Relaxed structures from a DFT study of Fe on Ga's site at the As core of the Lomer edge dislocation in GaAs (F-43m)

They can include metastable forms and reference structures, such as a clean host or a free molecule. Learned potentials proposed many of the starting structures, and made any amorphous part.

The defect in the dipole's cell (As280FeGa279, charge -2, net moment 3 μB), relaxed in r2SCAN:
560
Lattice="19.9079 -20.1493 -2.0116 19.9108 20.1493 1.9971 0 0 16.0337" pbc="T T T"
Ga 19.955 -18 -0.007
As 22.049 -16.561 -0.008
As 18.081 -16.504 -0.007
Ga 24.441 -12.277 -0.009
Ga 20.448 -12.245 -0.007
Ga 16.547 -12.145 -0.006
Ga 12.631 -11.985 -0.005
As 26.516 -10.879 -0.008
As 18.534 -10.755 -0.006
As 22.46 -10.808 -0.008
As 10.615 -10.677 -0.004
As 14.638 -10.682 -0.006
Ga 8.632 -6.677 -0.003
Ga 12.599 -6.676 -0.005
Ga 16.501 -6.564 -0.006
Ga 20.378 -6.472 -0.007
Ga 24.405 -6.454 -0.007
Ga 28.538 -6.345 -0.022
Ga 32.513 -6.345 -0.023
As 10.615 -5.365 -0.004
As 6.727 -5.226 -0.003
As 14.505 -5.226 -0.005
As 18.358 -5.038 -0.007
As 22.326 -5.026 -0.006
As 26.377 -4.971 0.001
As 34.673 -4.972 -0.002
Ga 9.399 -1.239 -0.004
Ga 11.833 -1.239 -0.004
Ga 5.554 -0.821 -0.001
Ga 15.677 -0.82 -0.006
Ga 1.542 -0.739 0
Ga 19.69 -0.739 -0.006
Ga 23.728 -0.694 -0.003
Ga 27.794 -0.656 0.039
Ga 33.258 -0.655 0.035
Ga 37.323 -0.694 -0.009
As 30.526 -4.807 0.091
As 19.561 -19.4 1.997
Ga 18.298 -15.092 1.997
Ga 22.264 -15.137 1.996
As 20.334 -13.668 1.997
As 24.351 -13.734 1.995
As 16.475 -13.522 1.998
Ga 18.536 -9.36 1.998
Ga 22.469 -9.358 1.995
Ga 26.523 -9.375 1.994
Ga 30.525 -9.379 1.993
Ga 10.615 -9.335 2
Ga 14.629 -9.336 1.999
As 8.606 -8.019 2.001
As 12.625 -8.019 1.999
As 16.58 -7.935 1.999
As 20.476 -7.899 1.997
As 24.474 -7.922 1.995
As 28.519 -7.859 1.994
Ga 10.616 -4.031 2
Ga 6.845 -3.863 2.001
Ga 14.388 -3.863 2
Ga 18.161 -3.623 1.997
Ga 22.135 -3.588 1.996
Ga 26.256 -3.478 1.994
Ga 34.795 -3.479 1.992
Fe 30.528 -3.293 1.993
As 8.792 -2.514 2
As 12.44 -2.515 2.001
As 5.122 -2.214 2.003
As 16.109 -2.213 1.998
As 20.045 -2.146 1.997
As 24.054 -2.115 1.996
As 28.268 -2.052 1.995
As 32.786 -2.05 1.992
As 36.997 -2.115 1.99
Ga 8.186 1.912 2.002
Ga 13.046 1.912 1.999
Ga 4.058 2.102 2.004
Ga 17.175 2.102 1.997
Ga 21.186 2.149 1.997
Ga 25.116 2.207 1.996
Ga 35.936 2.207 1.99
Ga 28.796 2.661 1.994
Ga 32.255 2.659 1.993
As 10.616 3.109 2.001
As 6.245 3.47 2.002
As 14.988 3.469 2
As 19.091 3.588 1.998
As 23.06 3.645 1.997
As 26.772 3.924 1.994
As 34.278 3.923 1.992
As 30.526 4.266 1.993
Ga 8.606 7.727 2.001
Ga 12.628 7.727 2
Ga 16.7 7.872 1.999
Ga 20.694 7.904 1.997
Ga 24.594 8.004 1.995
Ga 28.511 8.164 1.994
As 10.617 9.249 2.003
As 14.626 9.27 2.002
As 18.682 9.341 1.999
As 22.608 9.395 1.996
As 26.503 9.467 1.995
Ga 24.641 13.585 1.995
Ga 16.738 13.695 2.001
Ga 20.764 13.677 1.998
As 18.817 15.124 1.999
As 22.784 15.111 1.997
As 30.525 -4.808 3.895
Ga 27.793 -0.656 3.95
Ga 33.259 -0.655 3.948
Ga 19.953 -18.001 4.001
As 22.048 -16.562 4
As 18.08 -16.504 4.003
Ga 24.441 -12.277 3.999
Ga 20.448 -12.245 4.001
Ga 16.547 -12.145 4.002
Ga 12.631 -11.985 4.003
As 26.516 -10.879 3.996
As 18.533 -10.755 4.002
As 22.459 -10.808 3.999
As 10.615 -10.677 4.004
As 14.638 -10.682 4.003
Ga 8.632 -6.677 4.005
Ga 12.599 -6.676 4.003
Ga 16.501 -6.564 4.003
Ga 20.377 -6.472 4
Ga 24.405 -6.453 3.997
Ga 28.537 -6.345 4.008
Ga 32.514 -6.345 4.007
As 10.615 -5.365 4.004
As 6.726 -5.226 4.005
As 14.505 -5.226 4.004
As 18.358 -5.038 4.001
As 22.326 -5.026 3.998
As 26.377 -4.971 3.988
As 34.673 -4.972 3.985
Ga 9.399 -1.239 4.004
Ga 11.833 -1.239 4.005
Ga 5.555 -0.821 4.007
Ga 15.677 -0.82 4.002
Ga 1.542 -0.739 4.007
Ga 19.69 -0.739 4.001
Ga 23.728 -0.694 3.995
Ga 37.323 -0.694 3.99
As 7.752 0.53 4.006
As 13.479 0.53 4.003
As 3.682 0.697 4.008
As 17.55 0.697 4.001
As 21.58 0.75 4.001
As 25.611 0.831 4.002
As 35.441 0.832 3.996
As 29.277 1.317 3.995
As 31.771 1.316 3.994
Ga 10.617 4.639 4.005
Ga 6.408 4.915 4.006
Ga 14.825 4.914 4.003
Ga 18.878 5.012 4.002
Ga 22.844 5.057 4.001
Ga 26.68 5.296 3.997
Ga 34.372 5.296 3.994
Ga 30.526 5.565 3.995
As 8.584 6.218 4.005
As 12.649 6.218 4.004
As 16.79 6.415 4.003
As 20.807 6.481 4.002
As 24.665 6.628 3.999
As 28.517 6.831 3.998
As 32.535 6.831 3.996
Ga 14.619 10.774 4.004
Ga 18.673 10.791 4.002
Ga 22.606 10.79 4
Ga 26.513 10.813 3.999
As 16.668 12.227 4.003
As 24.562 12.215 3.999
As 12.624 12.29 4.004
As 20.666 12.25 4.001
Ga 22.981 16.526 4.001
Ga 19.008 16.561 4.002
As 21.098 18.003 4.001
Ga 30.525 -3.435 5.95
As 19.553 -19.402 6.005
Ga 18.297 -15.093 6.006
Ga 22.262 -15.139 6.004
As 20.333 -13.668 6.005
As 24.349 -13.735 6.002
As 16.475 -13.522 6.007
Ga 18.535 -9.36 6.006
Ga 22.466 -9.36 6.003
Ga 26.512 -9.39 6.005
Ga 30.525 -9.397 6.005
Ga 10.616 -9.335 6.008
Ga 14.628 -9.336 6.007
As 8.606 -8.019 6.01
As 12.625 -8.019 6.008
As 16.579 -7.935 6.007
As 20.475 -7.899 6.005
As 24.472 -7.925 6
As 28.512 -7.88 5.997
Ga 10.616 -4.031 6.008
Ga 6.843 -3.863 6.009
Ga 14.389 -3.863 6.008
Ga 18.164 -3.624 6.005
Ga 22.139 -3.592 6.001
Ga 26.239 -3.52 5.989
Ga 34.813 -3.52 5.986
As 8.792 -2.514 6.008
As 12.44 -2.515 6.009
As 5.12 -2.214 6.011
As 16.111 -2.214 6.006
As 20.05 -2.147 6.005
As 24.063 -2.116 6
As 36.988 -2.116 5.995
As 28.228 -2.025 5.988
As 32.824 -2.026 5.985
Ga 8.185 1.912 6.01
Ga 13.047 1.912 6.007
Ga 4.057 2.101 6.012
Ga 17.176 2.101 6.006
Ga 21.188 2.148 6.004
Ga 25.119 2.206 6.002
Ga 35.933 2.207 5.995
Ga 28.793 2.666 5.988
Ga 32.257 2.664 5.987
As 10.616 3.109 6.008
As 6.243 3.469 6.01
As 14.989 3.469 6.007
As 19.093 3.587 6.006
As 23.061 3.644 6.007
As 26.77 3.926 6.002
As 34.28 3.925 6
As 30.526 4.267 6
Ga 8.605 7.727 6.01
Ga 12.628 7.727 6.009
Ga 16.701 7.872 6.007
Ga 20.694 7.904 6.006
Ga 24.594 8.004 6.003
Ga 28.511 8.164 6.002
As 10.617 9.248 6.007
As 14.626 9.27 6.006
As 18.682 9.341 6.006
As 22.608 9.395 6.004
As 26.503 9.467 6.003
Ga 24.641 13.585 6.003
Ga 16.738 13.695 6.005
Ga 20.764 13.677 6.005
As 18.817 15.124 6.004
As 22.784 15.111 6.004
Ga 19.949 -18.004 8.009
As 22.044 -16.564 8.008
As 18.074 -16.508 8.009
Ga 24.437 -12.283 8.008
Ga 20.447 -12.245 8.009
Ga 16.546 -12.145 8.011
Ga 12.63 -11.985 8.012
As 26.512 -10.888 8.006
As 18.533 -10.755 8.01
As 22.458 -10.809 8.007
As 10.615 -10.677 8.013
As 14.637 -10.681 8.011
Ga 8.632 -6.677 8.014
Ga 12.599 -6.676 8.012
Ga 16.501 -6.564 8.011
Ga 20.376 -6.474 8.009
Ga 24.392 -6.466 8.005
Ga 28.48 -6.388 8.004
Ga 32.571 -6.388 8.003
As 10.615 -5.364 8.013
As 6.726 -5.225 8.014
As 14.505 -5.226 8.012
As 18.358 -5.038 8.01
As 22.325 -5.026 8.007
As 26.366 -4.976 8.002
As 34.684 -4.976 8
As 30.525 -4.864 8.007
Ga 9.398 -1.238 8.013
Ga 11.833 -1.239 8.013
Ga 5.552 -0.821 8.015
Ga 15.68 -0.821 8.01
Ga 1.536 -0.741 8.015
Ga 19.696 -0.741 8.009
Ga 23.736 -0.701 8.004
Ga 37.315 -0.701 7.999
Ga 27.825 -0.641 7.99
Ga 33.227 -0.64 7.988
As 7.75 0.529 8.014
As 13.481 0.529 8.011
As 3.677 0.696 8.016
As 17.554 0.696 8.009
As 21.587 0.747 8.008
As 25.624 0.821 8.007
As 35.428 0.822 8.001
As 29.28 1.337 8.003
As 31.769 1.335 8.001
Ga 10.617 4.637 8.013
Ga 6.406 4.913 8.014
Ga 14.827 4.913 8.011
Ga 18.879 5.011 8.01
Ga 22.845 5.056 8.01
Ga 26.681 5.298 8.005
Ga 34.371 5.297 8.003
Ga 30.526 5.565 8.003
As 8.583 6.215 8.012
As 12.65 6.215 8.011
As 16.791 6.414 8.01
As 20.808 6.481 8.01
As 24.666 6.628 8.008
As 28.518 6.831 8.007
As 32.534 6.832 8.005
Ga 14.63 10.759 8.014
Ga 18.676 10.788 8.01
Ga 22.607 10.79 8.008
Ga 26.514 10.813 8.007
As 16.67 12.224 8.008
As 24.563 12.215 8.008
As 12.63 12.269 8.008
As 20.667 12.25 8.009
Ga 22.978 16.525 8.008
Ga 19.004 16.557 8.007
As 21.092 18.003 8.008
As 19.553 -19.402 10.014
Ga 18.296 -15.093 10.012
Ga 22.26 -15.141 10.012
As 20.332 -13.669 10.012
As 24.347 -13.738 10.012
As 16.475 -13.522 10.015
Ga 18.535 -9.36 10.015
Ga 22.463 -9.363 10.012
Ga 26.506 -9.397 10.011
Ga 10.616 -9.335 10.018
Ga 14.628 -9.336 10.016
As 8.606 -8.019 10.018
As 12.624 -8.019 10.016
As 16.579 -7.935 10.015
As 20.474 -7.899 10.013
As 24.47 -7.928 10.012
As 28.511 -7.884 10.01
Ga 10.616 -4.031 10.017
Ga 6.843 -3.863 10.018
Ga 14.389 -3.863 10.016
Ga 18.166 -3.624 10.014
Ga 22.141 -3.595 10.013
Ga 26.235 -3.527 10.011
Ga 34.817 -3.528 10.009
Ga 30.526 -3.385 10.01
As 8.791 -2.514 10.017
As 12.44 -2.515 10.017
As 5.119 -2.215 10.02
As 16.112 -2.214 10.015
As 20.053 -2.147 10.014
As 24.066 -2.117 10.013
As 36.984 -2.117 10.007
As 28.228 -2.024 10.011
As 32.824 -2.024 10.009
Ga 8.184 1.911 10.018
Ga 13.048 1.911 10.015
Ga 4.054 2.099 10.02
Ga 17.179 2.1 10.014
Ga 21.192 2.146 10.013
Ga 25.127 2.201 10.013
Ga 35.925 2.201 10.007
Ga 28.792 2.669 10.011
Ga 32.258 2.667 10.009
As 10.616 3.107 10.017
As 6.241 3.468 10.018
As 14.991 3.467 10.015
As 19.096 3.585 10.014
As 23.066 3.64 10.013
As 26.771 3.928 10.011
As 34.28 3.927 10.009
As 30.526 4.269 10.01
Ga 8.603 7.719 10.018
Ga 12.631 7.719 10.017
Ga 16.705 7.866 10.016
Ga 20.695 7.904 10.014
Ga 24.595 8.005 10.012
Ga 28.511 8.165 10.011
As 10.617 9.238 10.017
As 14.63 9.261 10.016
As 18.683 9.34 10.014
As 22.609 9.395 10.012
As 26.504 9.467 10.012
Ga 24.641 13.585 10.012
Ga 16.751 13.683 10.014
Ga 20.766 13.675 10.014
As 18.817 15.123 10.013
As 22.784 15.111 10.013
Ga 19.952 -18.002 12.018
As 22.047 -16.563 12.017
As 18.08 -16.505 12.016
Ga 24.437 -12.283 12.015
Ga 20.446 -12.246 12.017
Ga 16.546 -12.145 12.02
Ga 12.631 -11.985 12.021
As 26.512 -10.888 12.016
As 18.533 -10.755 12.019
As 22.458 -10.81 12.017
As 10.615 -10.677 12.021
As 14.638 -10.682 12.02
Ga 8.632 -6.677 12.022
Ga 12.599 -6.676 12.021
Ga 16.501 -6.564 12.02
Ga 20.376 -6.474 12.018
Ga 24.392 -6.466 12.018
Ga 28.48 -6.388 12.017
Ga 32.571 -6.389 12.016
As 10.615 -5.364 12.021
As 6.726 -5.225 12.022
As 14.505 -5.226 12.021
As 18.358 -5.038 12.019
As 22.325 -5.026 12.019
As 26.366 -4.976 12.02
As 34.684 -4.976 12.018
As 30.526 -4.864 12.012
Ga 9.398 -1.238 12.021
Ga 11.833 -1.239 12.022
Ga 5.551 -0.821 12.024
Ga 15.68 -0.821 12.019
Ga 1.536 -0.741 12.025
Ga 19.696 -0.741 12.019
Ga 23.736 -0.701 12.021
Ga 37.315 -0.701 12.015
Ga 27.825 -0.641 12.032
Ga 33.227 -0.64 12.03
As 7.75 0.529 12.023
As 13.481 0.529 12.02
As 3.677 0.696 12.025
As 17.554 0.696 12.018
As 21.587 0.747 12.018
As 25.624 0.821 12.019
As 35.428 0.822 12.013
As 29.28 1.337 12.018
As 31.769 1.336 12.017
Ga 10.617 4.634 12.021
Ga 6.405 4.911 12.023
Ga 14.828 4.91 12.02
Ga 18.881 5.009 12.018
Ga 22.845 5.056 12.017
Ga 26.681 5.298 12.017
Ga 34.37 5.297 12.015
Ga 30.526 5.565 12.017
As 8.582 6.211 12.022
As 12.651 6.211 12.021
As 16.794 6.41 12.019
As 20.809 6.48 12.017
As 24.666 6.628 12.016
As 28.518 6.831 12.015
As 32.534 6.831 12.014
Ga 10.617 10.744 12.021
Ga 14.636 10.752 12.02
Ga 18.679 10.785 12.019
Ga 22.607 10.789 12.017
Ga 26.514 10.813 12.016
As 16.672 12.221 12.02
As 20.667 12.25 12.018
As 24.563 12.215 12.016
As 12.631 12.265 12.021
Ga 22.977 16.525 12.018
Ga 19.002 16.554 12.019
As 21.09 18.002 12.018
As 19.56 -19.4 14.022
Ga 18.298 -15.092 14.022
Ga 22.263 -15.138 14.021
As 20.334 -13.668 14.022
As 24.35 -13.735 14.021
As 16.475 -13.522 14.024
Ga 18.535 -9.36 14.023
Ga 22.466 -9.361 14.021
Ga 26.512 -9.39 14.018
Ga 30.525 -9.397 14.014
Ga 10.615 -9.335 14.026
Ga 14.628 -9.336 14.024
As 8.606 -8.019 14.026
As 12.625 -8.019 14.025
As 16.58 -7.935 14.024
As 20.475 -7.899 14.022
As 24.472 -7.926 14.023
As 28.512 -7.881 14.024
Ga 10.616 -4.031 14.026
Ga 6.843 -3.863 14.027
Ga 14.389 -3.863 14.025
Ga 18.164 -3.624 14.023
Ga 22.139 -3.592 14.024
Ga 26.239 -3.52 14.033
Ga 34.813 -3.52 14.031
As 8.792 -2.514 14.025
As 12.44 -2.515 14.026
As 5.12 -2.214 14.028
As 16.111 -2.214 14.024
As 20.05 -2.147 14.023
As 24.063 -2.116 14.025
As 36.988 -2.116 14.02
As 28.228 -2.026 14.035
As 32.824 -2.026 14.032
Ga 8.185 1.911 14.027
Ga 13.047 1.911 14.024
Ga 4.056 2.1 14.029
Ga 17.177 2.1 14.023
Ga 21.189 2.147 14.022
Ga 25.119 2.206 14.024
Ga 35.933 2.207 14.019
Ga 28.793 2.665 14.033
Ga 32.258 2.664 14.032
As 10.616 3.107 14.026
As 6.243 3.468 14.028
As 14.99 3.468 14.025
As 19.094 3.586 14.023
As 23.061 3.644 14.02
As 26.771 3.926 14.02
As 34.28 3.925 14.018
As 30.526 4.267 14.021
Ga 8.603 7.719 14.025
Ga 12.631 7.719 14.024
Ga 16.705 7.866 14.023
Ga 20.696 7.903 14.022
Ga 24.595 8.004 14.021
Ga 28.511 8.164 14.02
As 10.617 9.238 14.026
As 14.63 9.261 14.025
As 18.683 9.339 14.024
As 22.609 9.395 14.021
As 26.503 9.467 14.02
Ga 24.641 13.585 14.02
Ga 16.751 13.683 14.026
Ga 20.766 13.675 14.023
As 18.817 15.123 14.024
As 22.783 15.111 14.022
Ga 30.526 -3.437 14.069
As 7.752 0.53 16.032
As 13.479 0.53 16.029
As 3.681 0.697 16.033
As 17.55 0.697 16.027
As 21.58 0.75 16.026
As 25.612 0.831 16.024
As 35.441 0.832 16.018
As 29.277 1.317 16.026
As 31.771 1.316 16.025
Ga 10.617 4.637 16.03
Ga 6.407 4.913 16.032
Ga 14.826 4.913 16.028
Ga 18.878 5.011 16.027
Ga 22.844 5.056 16.026
Ga 26.68 5.296 16.026
Ga 34.371 5.295 16.023
Ga 30.526 5.565 16.025
As 8.583 6.215 16.032
As 12.65 6.215 16.03
As 16.791 6.414 16.029
As 20.807 6.481 16.026
As 24.665 6.627 16.025
As 28.517 6.831 16.024
As 32.535 6.831 16.022
Ga 14.63 10.758 16.027
Ga 18.676 10.788 16.028
Ga 22.607 10.79 16.025
Ga 26.513 10.813 16.024
As 16.67 12.223 16.031
As 24.562 12.215 16.024
As 12.631 12.269 16.034
As 20.667 12.25 16.027
Ga 22.978 16.525 16.027
Ga 19.004 16.557 16.03
As 21.092 18.003 16.027
